Calculated properties

With r²SCAN+rVV10, we obtain for the (110) Hg2CdZnS4 surface (space group I-4) an ionization potential (semilocal DFT) of 6.03 eV and a depth of the conduction band minimum below the vacuum level in semilocal DFT of 5.19 eV.
With r²SCAN+rVV10, we obtain for a neutral In vacancy (V_In) in RbInO (space group C2/m) (In-rich growth conditions) a defect formation energy of 1.43 eV.